Calculated properties

We ran CHGNet 0.3.0 (machine-learned potential) on LaPdSi2 (Cmcm) (+2.25% biaxial strain in (001), no Poisson relaxation) and found that its energy difference ΔE with respect to the unstrained lattice is 13.74 meV per atom and its mean biaxial stress (tension positive) is 4.653 GPa. We ran PET-OMAD-S (machine-learned potential) on ferroelectric LiTaO3 (R3c) (+2% uniaxial strain along [1-100]) and found that its energy difference ΔE with respect to the unstrained lattice is 2.475 meV per atom and its σ (uniaxial, tension positive) is 3.736 GPa. We ran PBEsol on velikite (Cu2HgSnS4) (-4.5% [100] uniaxial strain) and found that its energy difference ΔE with respect to the unstrained lattice is 5.286 meV per atom and its σ (uniaxial, tension positive) is -1.657 GPa. We ran BEEF-vdW on BaCaAg2As2 (P-3m1) (-0.75% uniaxial strain along [11-20]) and found that its energy difference ΔE with respect to the unstrained lattice is 0.350 meV per atom and its σ (uniaxial, tension positive) is -0.573 GPa. When RuPt2NiAl4 (Cmmm) (+1% biaxial strain in the (010) plane) is calculated with PET-OMat-S (machine-learned potential), the energy difference ΔE with respect to the unstrained lattice is 1.023 meV per atom and the mean biaxial stress (tension positive) is 1.087 GPa. We ran LDA on Pb4SnSTe4 (I4/mmm) (-0.8% [001] uniaxial strain) and found that its energy difference ΔE with respect to the unstrained lattice is 0.888 meV per atom and its σ (uniaxial, tension positive) is -1.173 GPa. When Rb2K2ZnP2 (R-3m) (+3.6% [1-100] uniaxial strain) is calculated with PET-OMat-S (machine-learned potential), the energy difference ΔE with respect to the unstrained lattice is 2.752 meV per atom and the σ (uniaxial, tension positive) is 0.628 GPa. When Na4UO5 (I4/m) (+2.25% uniaxial strain along [001], other dimensions held) is calculated with r2SCAN, the energy difference ΔE with respect to the unstrained lattice is 3.477 meV per atom and the σ (uniaxial, tension positive) is 3.649 GPa. When MgCdZn2O4 (Pm) (+2% biaxial strain in (010), no Poisson relaxation) is calculated with MACE-MPA-0 (machine-learned potential), the energy difference ΔE with respect to the unstrained lattice is 7.852 meV per atom and the mean biaxial stress (tension positive) is 4.537 GPa. When UMn2Ge2 (I4/mmm) (+3.6% (001) biaxial strain) is calculated with r2SCAN (remark: doubtful), the energy difference ΔE with respect to the unstrained lattice is 21.49 meV per atom and the mean biaxial stress (tension positive) is 4.868 GPa. We ran r2SCAN+D3(BJ) on Sb4Te3 (R-3m) (-1.2% [0001] uniaxial strain) and found that its energy difference ΔE with respect to the unstrained lattice is 0.383 meV per atom and its σ (uniaxial, tension positive) is -0.319 GPa. When ZrAl3-type MnPd3 (+1% (100) biaxial strain) is calculated with CHGNet 0.3.0 (machine-learned potential), the energy difference ΔE with respect to the unstrained lattice is 0.588 meV per atom and the mean biaxial stress (tension positive) is 0.481 GPa. We ran r2SCAN on BaSrCo4P8 (P4/mmm) (+1% (001) biaxial strain) (remark: doubtful) and found that its energy difference ΔE with respect to the unstrained lattice is 2.099 meV per atom. When SnGeSe2 (R-3m) (uniaxially strained by +3% along [11-20], zero transverse strain) is calculated with PBEsol, the energy difference ΔE with respect to the unstrained lattice is 6.662 meV per atom and the σ (uniaxial, tension positive) is 3.001 GPa. When D022 TaPd3 (I4/mmm) (+0.8% uniaxial strain along [100]) is calculated with SevenNet-l3i5 (machine-learned potential), the energy difference ΔE with respect to the unstrained lattice is 0.322 meV per atom and the σ (uniaxial, tension positive) is 0.839 GPa. When B2S2O9 (C2) (+0.5% (001) biaxial strain) is calculated with SevenNet-0+D3(BJ) (machine-learned potential), the energy difference ΔE with respect to the unstrained lattice is 0.248 meV per atom and the mean biaxial stress (tension positive) is 0.724 GPa. We ran PET-OMat-S (machine-learned potential) on Mg4SiGe3P2As6 (P1) (+1.5% uniaxial strain along [001]) and found that its energy difference ΔE with respect to the unstrained lattice is 1.141 meV per atom and its σ (uniaxial, tension positive) is 1.015 GPa. We ran rev-vdW-DF2 on C3S2 (Cmce) (+4.5% shear deformation between [100] and [010]) and found that its energy difference ΔE with respect to the unstrained lattice is 0.383 meV per atom and its shear stress is 0.134 GPa. When SrAuSn2 (Cmcm) (-2% [100] uniaxial strain) is calculated with SevenNet-0 (machine-learned potential), the energy difference ΔE with respect to the unstrained lattice is 0.608 meV per atom and the σ (uniaxial, tension positive) is -0.350 GPa. When 15R-SiC (-1.6% [1-100] uniaxial strain) is calculated with PET-OMAD-S (machine-learned potential), the energy difference ΔE with respect to the unstrained lattice is 3.615 meV per atom and the σ (uniaxial, tension positive) is -7.042 GPa. We ran PBEsol on In3GaPAs3 (Cm) (-2% (001) biaxial strain) and found that its energy difference ΔE with respect to the unstrained lattice is 7.179 meV per atom and its mean biaxial stress (tension positive) is -2.138 GPa. We ran N12 on NbP2 (C2/m) (+3% biaxial strain in the (001) plane) and found that its energy difference ΔE with respect to the unstrained lattice is 26.49 meV per atom and its mean biaxial stress (tension positive) is 8.894 GPa. When Ba2BiTaO6 (C2/m) (+1.5% [001] uniaxial strain) is calculated with LDA, the energy difference ΔE with respect to the unstrained lattice is 1.926 meV per atom and the σ (uniaxial, tension positive) is 2.723 GPa. We ran PBEsol on Cu4Zn2SiGeSe6Te2 (Pm) (+1.8% shear deformation between [010] and [100]) and found that its energy difference ΔE with respect to the unstrained lattice is 0.695 meV per atom and its shear stress is 0.570 GPa. When Fe6InSb (P4/mmm) (+3.6% (001) biaxial strain) is calculated with HSE06 (remark: doubtful), the energy difference ΔE with respect to the unstrained lattice is 11.42 meV per atom and the mean biaxial stress (tension positive) is 2.462 GPa. When MnCo2Ge (Fm-3m) (-2% (111) biaxial strain) is calculated with HISS (remark: doubtful), the energy difference ΔE with respect to the unstrained lattice is 6.404 meV per atom and the mean biaxial stress (tension positive) is -2.945 GPa. When LuScTa2O8 (P2) (+0.75% (100) biaxial strain) is calculated with r2SCAN, the energy difference ΔE with respect to the unstrained lattice is 0.652 meV per atom and the mean biaxial stress (tension positive) is 1.468 GPa. We ran PBEsol on GaAl3AsSb3 (P3m1) (+2% biaxial strain in (10-10), no Poisson relaxation) and found that its energy difference ΔE with respect to the unstrained lattice is 8.764 meV per atom and its mean biaxial stress (tension positive) is 2.474 GPa. When a sheet of WMoS3Se (+2% uniaxial strain in its plane, at right angles to a shortest lattice vector) is calculated with Stillinger-Weber (force field), the energy difference ΔE with respect to the unstrained lattice is 3.898 meV per atom and the 2D uniaxial stress σ (positive in tension) is 2.128 N/m. We ran LDA on MoO3-II (-0.5% (001) biaxial strain) and found that its energy difference ΔE with respect to the unstrained lattice is 0.626 meV per atom and its mean biaxial stress (tension positive) is -1.676 GPa. When RbYIn2Br6 (R3) (+1.6% (10-10) biaxial strain) is calculated with r2SCAN, the energy difference ΔE with respect to the unstrained lattice is 0.143 meV per atom and the mean biaxial stress (tension positive) is 0.050 GPa. We ran MACE-MPA-0 (machine-learned potential) on Hf2W2N3 (Imm2) (-1% (010) biaxial strain) and found that its energy difference ΔE with respect to the unstrained lattice is 3.894 meV per atom and its mean biaxial stress (tension positive) is -5.272 GPa.